DFT results

According to GGA-PBEsol, LaIrGeN [P4/nmm] (remark: without LO-TO splitting) has a highest-frequency Γ mode without LO–TO splitting of 665 cm^-1.

At the r2SCAN+D3(BJ) level, In4Se3S [R3m] (+1% uniaxial strain along [11-20]) shows an average Poisson strain of -0.287 %.

At the MACE-MPA-0 (machine-learned potential) level, PtN2 [Pa-3] (+1.5% uniaxial strain along [001]) shows an elastic strain energy of 2.862 meV per atom and a uniaxial stress σ (positive in tension) of 6.183 GPa.

According to mBEEF, Rh₃PdPt₂O₆ [No. 12] has a DOS near EF (about ±0.4 eV) of 0.146 states/eV per atom.